Calculations on Au7Ag2 (P-31m) with GGA-PBEsol yield a mean density of states in a window of roughly ±0.2 eV centred on EF of 0.254 states/eV per atom.
Calculations on Mn2C (P6_3/mmc) (at the lattice parameters of Mn2N) with GGA-PBEsol yield a mean density of states in a window of roughly ±0.2 eV centred on EF of 0.491 states/eV per atom, a VRH shear modulus G of 244.7 GPa, a VRH-averaged elastic modulus E of 600.4 GPa, an elastic tensor component C11 of 639.9 GPa, an elastic tensor component C12 of 195.9 GPa and an elastic tensor component C13 of 197.9 GPa.
With r²SCAN, we obtain for FeIr8 (I4/mmm) (+3% biaxial strain in the (001) plane) a lattice constant a of 8.362 Å, a length of lattice vector c of 3.731 Å, a volumetric mass density of 20.29 g/cm³, a mean NN distance of 2.703 Å, a smallest first-neighbour distance of iridium of 2.701 Å and a maximum first-shell Ir–neighbour separation r_max of 2.800 Å.
With GGA-PBEsol, we obtain for GaK3H2F4 (C2/m) a theoretical minimum direct band gap of 5.601 eV.